DFT results

Within r2SCAN + SOC, CaZrMn₄Si₄ (P4/mmm) is found to have an orbital contribution to the Mn magnetic moment with spins oriented along the c axis of 0.021 Bohr magnetons and an orbital moment of Mn for a-axis magnetisation of 0.020 Bohr magnetons.
The 197Au Mössbauer spectrum of Ti₂IrAu₂ (Cmmm) was studied in r²SCAN, where its Au Mössbauer ΔE_Q equals -0.68 mm/s, its principal EFG component V_zz at the Au site equals -6.19 ×10²¹ V/m² and its EFG asymmetry parameter η at the Au site equals 0.50.